2H-WSe2 by r²SCAN+D4 → vdW-corrected r2SCAN phonon thermal conductivity κph in the direction of best heat conduction at 300 K 57.1 W/mK
monoclinic ScAsS3 (P2_1/m, no. 11) by r²SCAN+D4 → vdW-corrected r2SCAN phonon thermal conductivity κph in the direction of best heat conduction at 300 K 9.8 W/mK
alpha-GeSe (Pnma, no. 62) by r²SCAN+rVV10 → vdW-corrected r2SCAN phonon thermal conductivity κph in the direction of best heat conduction at 300 K 8.9 W/mK
monoclinic HfS2I2 (C2/m, no. 12) by r²SCAN+D4 → vdW-corrected r2SCAN phonon thermal conductivity κph in the direction of best heat conduction at 300 K 4.2 W/mK